{"compound": "ordered Zn0.25Cd0.75AsP", "space_group": "P1", "method": "HSE", "highest zone-centre vibration of the computed cell [cm⁻¹]": 383.6, "energy of mixing from CdAsP and ZnAsP in the I212121 structure [meV/atom]": 5.509}
{"compound": "sodium bismuth sulfide", "space_group": "R-3m", "method": "GGA-PBEsol", "highest zone-centre vibration of the computed cell [cm⁻¹]": 252.4}
{"compound": "GeC7", "space_group": "P-43m", "method": "GGA-PBEsol", "highest zone-centre vibration of the computed cell [cm⁻¹]": 1204, "energy of mixing from Ge and C in the Fd-3m structure [meV/atom]": 690.6}
{"compound": "Ti3Ag5", "space_group": "Amm2", "method": "HSE12", "remark": "doubtful", "highest zone-centre vibration of the computed cell [cm⁻¹]": 221.2, "energy of mixing from Ti and Ag in the P63/mmc structure [meV/atom]": 104.9}
{"compound": "potassium thiogallate", "space_group": "C2/c", "method": "GGA-PBEsol", "highest zone-centre vibration of the computed cell [cm⁻¹]": 383.5}
{"compound": "BaCo2Cu", "space_group": "Cm", "method": "SevenNet-l3i5 (machine-learned potential)", "highest zone-centre vibration of the computed cell [cm⁻¹]": 255.6}
{"compound": "ordered Cs0.5Rb0.5Mg0.5Cd0.5P", "space_group": "Pmm2", "method": "r²SCAN", "highest zone-centre vibration of the computed cell [cm⁻¹]": 295.3, "energy of mixing from CsRbMg2P2 and CsRbCd2P2 in the P4mm structure [meV/atom]": -6.239}
{"compound": "Cu2CdGeTe2Se2", "space_group": "Fmm2", "method": "r²SCAN", "highest zone-centre vibration of the computed cell [cm⁻¹]": 240.9}